Simulation summary

r²SCAN gives CoAg2Al2 in I4mm an electronic DOS in a window of about ±0.4 eV centered on the Fermi energy of 0.376 states/eV per atom, a spin polarisation near the Fermi level of -21.50 % and a maximum local spin moment of 1.252 μ_B. PBEsol predicts that tetragonal ordered Sr₀.₅Ca₀.₅Si₂(100) in I4̄m2 (8.6 Å thick film) has a surface energy σ of 0.88 J m-2. HSE06 gives Zr substituting for Pt (Zr_Pt) in L1₂-ordered Pt₃Ag (1 out of 24) an electronic DOS in a window of about ±0.4 eV centered on the Fermi energy of 0.558 states/eV per atom. LDA predicts that cubic Cu1 H6 Sr1 Ti1 in F4̄3m has an electronic DOS in a window of about ±0.4 eV centered on the Fermi energy of 0.606 states/eV per atom, a spin polarisation near the Fermi level of 60.58 % and a maximum local spin moment of 0.688 μ_B. HSE06 gives HfZrTi6Pd8In4Sb4 in C2 a mass per unit volume of 8.203 g/cm3, an average nearest-neighbor distance ⟨d_NN⟩ of 2.663 Å, a lattice parameter along the a axis of 8.756 Å, a unit cell dimension b of 12.44 Å, a unit-cell parameter c of 8.750 Å and a conventional unit cell angle β of 90.14 °. PBEsol predicts that a neutral O vacancy (next to 6 Zn) in Mg3Zn4O7 in C2/m (28-atom cell) has a calculated max. energy gap near E_F of 1.445 eV and a calculated gap between the highest occupied and lowest unoccupied levels of 1.445 eV. r²SCAN gives Pt4Cu2Al9 in P3m1 a lattice parameter along the a axis of 4.206 Å and a unit-cell parameter c of 15.27 Å. LDA predicts that Si substituting for In (Si_In) (site 3 of 3) in orthorhombic ordered In₀.₅Ga₀.₃₇₅Al₀.₁₂₅N in Cmm2 (1 out of 8) has a calculated max. energy gap near E_F of 0.738 eV and a calculated gap between the highest occupied and lowest unoccupied levels of 0.000 eV. optB88-vdW predicts that monoclinic S1 Se5 Sn5 in C2/m has a calculated E_gap of 0.00 eV. PBEsol+DMFT gives tetragonal Al1 Cu1 V1(001) in P4/nmm (8.4 Å thick film) a largest long-lived d-shell local moment in the paramagnetic state of 0.242 μ_B, a maximum short-time (τ = 0) d-shell moment of 1.901 μ_B and a m*/m_band of 1.196. HSE06 predicts that the (100) surface of Pt7ZnSi2 in I4/mmm (5.9 Å film) has an electronic DOS in a window of about ±0.2 eV centered on the Fermi energy of 0.309 states/eV per atom. vdW-DF3-opt1 predicts that monoclinic Ba1 Se3 Si1 in C2/m (remark: doubtful) has a hole effective mass (harmonic mean over directions) of 1.081 mₑ. PBEsol gives rhombohedral O2 Sc1 Sn1(112̄0) in R3̄m (4.8 Å thick film) a surface energy σ of 1.25 J m-2. HSE06 gives Re substituting for Al (Re_Al) in trigonal AlB₂ (aluminium diboride) in P3̄m1 (1 out of 18) an electronic DOS in a window of about ±0.4 eV centered on the Fermi energy of 0.115 states/eV per atom. PBEsol predicts that tetragonal As1 Hf2 in P4/nmm (remark: doubtful) has an electronic DOS in a window of about ±0.4 eV centered on the Fermi energy of 0.534 states/eV per atom. r2SCAN+rVV10 predicts that Hf substituting for Fe in FePt3 in P4/mmm (1 in 8) has a substitutional energy of -3.35 eV.